When wolframite-type ScNbO₄ is calculated with HSE06 hybrid DFT, the static relative permittivity is 24.1.